Crystal & Case & Functional & Remark & Calculated change in the band gap from the dopants' lattice strain alone [eV] \\
\hline
Ge (Fd-3m) doped with 1.56 at.% substitutional Zn (6.8×10²⁰ cm⁻³) & periodic array of neutral dopants, at the undoped r2SCAN lattice & DFT (r2SCAN) & not checked against measurements & 0.001 \\
heavily doped GaAs (F-43m) with 3.12% substitution of Ga by Al ([Al] = 6.9×10²⁰ cm⁻³) & periodic array of neutral dopants, at the undoped r2SCAN lattice & DFT (r2SCAN) & not checked against measurements & -0.001 \\